A C atom (in C6H16HfN2; bonded to 3 H and C; one of 2 alike) of the adsorbed product of the step O-Hf(NEtMe)3* + H → O-Hf(NEtMe)2* + HNEtMe (earlier: Hf(NEtMe)4 binds at O-H and loses NEtMe as HNEtMe) on α-cristobalite SiO2(101) with 4.9 single silanols per nm² (coverage 0.61 per nm²) was studied in HSE06 ΔSCF on r²SCAN+rVV10 geometries (remark: its lab check passed, but had no case like this; the product may have lower forms), where its C 1s binding energy (referenced to the vacuum level of the adsorbate-free surface, calibrated to one measured line) equals 290.09 eV.
An osmium interstitial defect in diamond cubic elemental silicon (Fd-3m, no. 227) (total magnetic moment 1 μB for q = +1 and 2 μB for q = 0) was studied in r2SCAN (remark: such energies were too low in their lab check), where its photon energy of vertical emission on electron capture at charge +1, if radiative equals 0.62 eV, its E_abs for electron photoemission to the conduction band from q = 0 (vertical) equals 0.66 eV, its vertical emission energy for radiative hole capture at charge state 0 equals 0.11 eV and its vertical photoionization energy for hole emission from charge state +1 equals 0.15 eV.
wurtzite AlN co-doped with Zn (16.7% of cation sites) and Ge (16.7% of cation sites) (stress-free, Al32Zn8Ge8N48 SQS supercell, one configuration) was studied in r2SCAN, where its low-frequency dielectric constant for E ⊥ c, clamped cell equals 8.74 and its static dielectric constant parallel to c at constant strain, ε_∥^S equals 9.87.
Within harmonic transition-state theory on r²SCAN+rVV10//rev-vdW-DF2, the reaction cyclo[C(CHCH2)CHCHCHCH]* → cyclo[C(CHCH)CHCHCHCH]* + H* on Rh(211) (remark: the same calculation in rev-vdW-DF2 missed its lab check on barriers; the slab's lower magnetic state isn't used) is found to have a log10 of the rate constant of the forward reaction in s⁻¹ at 200 °C of 6.3, a log10 of the rate constant of the forward reaction in s⁻¹ at 300 °C of 7.5, a log10 of the rate constant of the forward reaction in s⁻¹ at 400 °C of 8.3 and a log10 of the site-normalized backward rate constant in s⁻¹ at unit coverages, 300 °C of 7.9.
a single gas-phase pair of neutral Al and Sr atoms (lowest electronic state found, unrestricted calculation) was studied in scalar-relativistic r²SCAN, where its difference between the numbers of majority- and minority-spin electrons at 1.1 Å equals 3, its difference between the numbers of majority- and minority-spin electrons at 1.2 Å equals 1, its difference between the numbers of majority- and minority-spin electrons at 1.3 Å equals 1, its difference between the numbers of majority- and minority-spin electrons at 1.4 Å equals 1, its difference between the numbers of majority- and minority-spin electrons at 1.5 Å equals 1 and its difference between the numbers of majority- and minority-spin electrons at 1.6 Å equals 1.
a single gas-phase pair of neutral Ca and As atoms (energies in the center-of-mass system, collision at zero impact parameter, lowest state found) was studied in scalar-relativistic PBE0 (remark: not checked against measurements), where its distance of closest approach at 1 eV equals 2.001 Å, its distance of closest approach at 3 eV equals 1.848 Å, its distance of closest approach at 10 eV equals 1.594 Å, its distance of closest approach at 30 eV equals 1.318 Å, its distance of closest approach at 100 eV equals 1.030 Å and its distance of closest approach at 300 eV equals 0.767 Å.
the gas-phase reaction Fe(dmap)3 → Fe(dmap)2 + dmap (dmap: 1-dimethylamino-2-propoxo) was studied in a collision-limit estimate on PBE0-D3(BJ) (remark: not checked against measurements; a ground state's spin is unsure), where its log₁₀ of the upper-bound high-pressure-limit rate coefficient in s⁻¹ at 200 °C equals -5.6, its log₁₀ of the upper-bound high-pressure-limit rate coefficient in s⁻¹ at 300 °C equals -0.9 and its log₁₀ of the upper-bound high-pressure-limit rate coefficient in s⁻¹ at 400 °C equals 2.4.
Within harmonic transition-state theory on rev-vdW-DF2, CHNH2* → CNH2* + H* on Co/Si-terminated CoSi(100) (remark: this method missed its lab check on barriers) is found to have a log10 of the rate constant of the forward reaction in s⁻¹ at 200 °C of 5.3, a log10 of the rate constant of the forward reaction in s⁻¹ at 300 °C of 6.8, a log10 of the rate constant of the forward reaction in s⁻¹ at 400 °C of 7.9 and a log10 of the site-normalized backward rate constant in s⁻¹ at unit coverages, 300 °C of 10.9.
Within harmonic transition-state theory on RPBE//rev-vdW-DF2, H transfer to the surface (H2O* → OH* + H*) on the Si-terminated (112) slab of tetragonal MoSi2 with a preadsorbed O layer of 12.1 atoms nm⁻² (1.24 nm² surface supercell) (remark: the surface itself rearranges; the layer rearranges into a higher form than its reference, and a lower one may exist; the layer has a lower arrangement that the search missed; may include a further rebuilding of the surface) is found to have a log10 of the site-normalized backward rate constant in s⁻¹ at unit coverages, 300 °C of -2.0.
Within rev-vdW-DF2, the band of the antisymmetric N-H stretch of weakly hydrogen-bonded NH2 bonded to Si (one mode per cell) at the reacting site after the step N-H* + HfCp(NMe2)3 → N-Hf(C5H5)(NMe2)2* + HNMe2 on β-phase Si3N4 (0001) surface with areal densities of 6.0 NH2/nm² and 6.0 NH/nm² (1.5 nm² supercell) (remark: the product may have lower forms) is found to have a mean bond length ⟨r⟩ of the stretching bonds of 1.021 Å.
Within scalar-relativistic r²SCAN, a pair of neutral Na atoms in vacuum (lowest electronic state found, unrestricted calculation) is found to have a difference between the numbers of majority- and minority-spin electrons at 0.125 Å of 2, a difference between the numbers of majority- and minority-spin electrons at 0.15 Å of 2, a difference between the numbers of majority- and minority-spin electrons at 0.2 Å of 2, a difference between the numbers of majority- and minority-spin electrons at 0.25 Å of 2, a difference between the numbers of majority- and minority-spin electrons at 0.3 Å of 2 and a difference between the numbers of majority- and minority-spin electrons at 0.35 Å of 2.
Within r2SCAN, an O atom (bonded to 2 Ga and 1 Zn; 3.92 Å from the defect) at interstitial H (charge +1; as a hydroxyl; nearest metals Ga at 2.4 Å, Ga at 2.4 Å, Ga at 2.7 Å, Ga at 2.8 Å and Ga at 3.2 Å) in amorphous oxide with a metal composition of In:Ga:Zn = 1:2:1 (remark: not checked against measurements; a learned potential made the glass; includes a lasting rearrangement of the glass; without the cell's charged background, about 0.2 eV higher per unit of positive charge; with the core hole its sign may differ) is found to have a ΔE_B(O 1s, initial state) with respect to the pristine-film O average of 0.17 eV and an initial-state contribution to the O 1s binding energy shift, referenced to the same atom with no defect present of -0.08 eV.
Within r²SCAN ΔSCF, the nearest metal to an H on metal at an O vacancy holding two H (charge 0) in amorphous oxide with a metal composition of In:Ga:Zn = 3:1:1 (remark: not checked against measurements; a learned potential made the glass) is found to have a Zn 2p ⟨ΔE_b⟩ over 4 Zn sites (zero at the mean Zn binding energy of the film without defects) of 0.14 eV, a minimum Zn 2p core-level binding-energy shift over 4 Zn sites (relative to the Zn mean in the defect-free film) of -0.21 eV, a highest Zn 2p core-level shift among 4 Zn sites, relative to the mean Zn 2p binding energy of the defect-free film of 0.50 eV and a Zn 2p binding energy shift scatter (1σ, 4 sites where the selected atom is Zn) of 0.31 eV.
An O atom (bonded to 1 In, 1 Ga and 2 Zn at 1.87 to 2.25 Å) in amorphous oxide with a metal composition of In:Ga:Zn = 2:2:1 (melt-quench model no. 6, without defects) was studied in r²SCAN with semicore states (remark: such values missed their lab check; a learned potential made the glass), where its ¹⁷O quadrupole coupling constant (C_Q) equals -2.68 MHz.
substitutional Ge on the Te site in freestanding 2H-MoTe2 monolayer was studied in dielectric-dependent range-separated hybrid r²SCAN (remark: such values missed their lab check), where its donor level (+1/0) above E_v equals 0.11 eV, its donor level (+1/0) below E_c equals 1.80 eV, its ε(+1/0) − E_vac equals -5.29 eV, its acceptor level (0/−1) above E_v equals 1.34 eV, its acceptor level (0/−1) below E_c equals 0.56 eV and its ε(0/-1) − E_vac equals -4.05 eV.
Within r²SCAN+rVV10, hexagonal 4H-GdAlO3 (space group P31c, zero stress) (remark: not checked against measurements; the 4H hexagonal cell's phonons weren't tested) is found to have a smallest lattice constant of 5.281 Å, an intermediate lattice parameter of 5.281 Å, a longest lattice parameter of 8.864 Å, a volume per formula unit of 53.53 Å^3 and a largest deviation of an atom from its ideal position of 0.53 Å.
A C atom (in C3H9Si; bonded to 3 H and Si; one of 3 alike) of reacted SiHMe3 (split into C3H9Si (on Co) and H (on Co and Si)) on adsorbate-free CoSi2(111) cut to expose an intact Si-Co-Si sandwich layer (coverage = 0.91/nm2) was studied in r²SCAN ΔSCF on r²SCAN+rVV10 geometries (remark: not checked against measurements; other products may be lower), where its core-level C 1s binding-energy shift (relative to C bonded to 3 H and Si in gaseous SiHMe3, after adding the adsorbate-free surface's work function) equals -1.62 eV, its initial-state part of the C 1s shift (relative to C bonded to 3 H and Si in gaseous SiHMe3, after adding the adsorbate-free surface's work function) equals 0.56 eV and its final-state (screening) part of the C 1s shift (relative to C bonded to 3 H and Si in gaseous SiHMe3, after adding the adsorbate-free surface's work function) equals -2.18 eV.
gaseous Sc(OH)3 (name: trihydroxoscandium) was studied in ωB97M-V//ωB97X-D3(BJ), where its Sc 4s contribution to the orbital occupied by the extra electron at the optimized anion geometry equals 42 %, its Sc 3d contribution to the orbital occupied by the extra electron at the optimized anion geometry equals 23 %, its proportion of the additional electron's orbital in the relaxed negative ion not described by the free atoms' occupied shells equals 33 % and its r_rms (added-electron orbital, anion at its optimized geometry) equals 2.8 Å.
Cl-atom loss on electron ionization of gaseous BCl(NH2) (products: B(NH2)⁺ + Cl + 2 e⁻) was studied in ωB97M-V//ωB97X-D3(BJ) (remark: not checked against measurements), where its E_th (thermochemical, 0 K) equals 12.66 eV.
Si randomly substituted for Ta in elemental tantalum (Im-3m, no. 229) (c = 3.0/100 per lattice site) was studied in PBEsol, where its RMS atomic displacement from lattice sites equals 0.04 Å and its largest principal strain against the perfect crystal at equal volume (in any cell, uncertain by up to 2 points) equals 0.3 %.
Within RPBE on rescaled r²SCAN geometries, a suspended (100)-oriented film, 1.83 nm in thickness, of columbium (Im-3m, no. 229) (11 ML thick) (remark: this method missed its lab check on elements' work functions) is found to have a work function of 3.38 eV.
Within HSE06, an undercoordinated Si atom with three Si neighbours near the interface of a La-doped HfO2/SiO2 stack on Si(001) (in the silicon, 0.7 Å away from interface 1 with SiO2, top (001) face) (remark: one site in one model) is found to have a net spin magnetic moment in charge state 0 of 1 μ_B, a minimum bond length at the Si atom (Si–Si bond), charge state 0 of 2.319 Å, an intrinsic atomic orbital (IAO) partial charge of Si in charge state 0 of -0.04 e and a largest Hirshfeld atomic magnetic moment, on Si, in charge state 0 of 0.55 μ_B.
Within PBE0-D3(BJ)/SMD//B3LYP-D4, the Si-O hydrolysis step in acidic wet etching of SiO2 (modeled by the SiF3-OSiH3 cluster) with aqueous H3O⁺ (3 additional explicit water molecules, 1 M etchant, associative mechanism) (remark: this method missed its lab check; probably too high, as the hydronium must stay beside the bond) is found to have a Gibbs free energy of activation ΔG‡ at 25 °C for the greatest climb from the reactants or any previously reached minimum of 65.9 kJ/mol and a log10 of the pseudo-first-order Eyring rate constant per bond in s⁻¹ at 25 °C and 1 mol/L etchant of 1.2.
Within LDA, wurtzite GaN doped with 41.7% Gd on the cation sites (stress-free, Ga28Gd20N48 SQS supercell, one configuration) (remark: not checked against measurements) is found to have an a-axis lattice constant of 3.432 Å and a c lattice parameter of 5.342 Å.
Within r2SCAN, (211) cleavage of zirconium(IV) carbide (Fm-3m, no. 225) (a cut that shares one atomic plane's atoms between the two sides, with C outermost on one side and Zr on the other) (remark: not checked against measurements; r2SCAN probably overstates the clean faces' magnetism; this cut was chosen for its relaxed work, and a flat one may break fewer bonds) is found to have an unrelaxed cleavage energy (total for both faces) of 8.98 J m-2, a maximum traction under rigid separation of 53.2 GPa, an opening displacement at peak traction of 0.71 Å and an ideal work of separation per severed bond (no relaxation) of 1.91 eV.
hydroxylated bixbyite In2O3(111) (3.4 bridging OH nm⁻²) after exchange of 1.1 OH nm⁻² for F (surface unit cell of 1.78 nm²) was studied in HSE06//r²SCAN+rVV10, where its shift of the vacuum level from the unmodified surface, relative to the potential deep in the slab equals 0.52 eV.
wurtzite GaN doped with 16.7% La on the cation sites ((0001) epitaxial film, -1% biaxial strain, alloy modeled by one Ga40La8N48 SQS) was studied in LDA (remark: not checked against measurements), where its kt² equals 2.0 %.
Within r2SCAN, wurtzite GaN co-doped with Zn (8.33% of cation sites) and Ti (8.33% of cation sites) ((0001) layer biaxially strained by 0%, one quasi-random Ga40Zn4Ti4N48 structure, one polar domain) (remark: not checked against measurements) is found to have an e33 of 0.83 C m⁻², an e31 of -0.39 C m⁻², an e15 of -0.23 C m⁻² and a clamped-film piezoelectric coefficient e31,f of -0.63 C m⁻².
Within r²SCAN+rVV10, H2O adsorbed on graphite(0001) (adsorbed as the whole molecule, 0.77 per square nanometre) is found to have a shortest nonbonded distance from H of the adsorbed species to C of the substrate surface of 2.52 Å and a largest O-H bond length change, adsorbed minus free molecule of 0.002 Å.
Within scalar-relativistic CCSD(T), a single gas-phase pair of neutral Al and Sn atoms (lowest electronic state found, relative to the separated-atom limit) (remark: not checked against measurements) is found to have an energy relative to the separated atoms at R = 0.2 Å of 11482.8 eV, an energy relative to the separated atoms at R = 0.25 Å of 7073.2 eV, an energy relative to the separated atoms at R = 0.3 Å of 4701.9 eV, an energy relative to the separated atoms at R = 0.35 Å of 3278.4 eV, an energy relative to the separated atoms at R = 0.45 Å of 1666.5 eV and an energy relative to the separated atoms at R = 0.5 Å of 1228.5 eV.
Within transition-state theory on optB88-vdW//r²SCAN+rVV10, the reaction [C6H5S]* + MoCl5 → Cl* + [C6H5S]MoCl4 at a full inhibitor layer of benzenethiol (bound by PhSH + OH* → C6H5S* + H2O; 2.7 per nm²) on amorphous Al2O3 with 7.2 OH/nm² (1.11 nm² supercell, gas pressure 10 Pa) (remark: not checked against measurements; a higher saddle may lie on the way; a lower path may exist; from a constrained structure, not a true saddle; in the adsorbed product the ligand only bridges to the surface; one patch of a glass that a learned potential made; the slab has a lower form; the top may be a constrained point on the way into the layer; with estimated vibrations) is found to have a log10 k_r (reverse reaction, k_r in s⁻¹) at 400 °C of 6.9.
A silicon interstitial defect in monoclinic hafnium(IV) oxide (P2_1/c, no. 14) (each chemical potential set to the energy per atom of the pure element) was studied in rev-vdW-DF2 with HSE06 band edges (remark: a lower state may be missing; an unsure finite-size correction; not checked against measurements), where its formation energy for E_F in the middle of the band gap equals 1.66 eV and its defect charge state q (E_F at midgap) equals 4 e.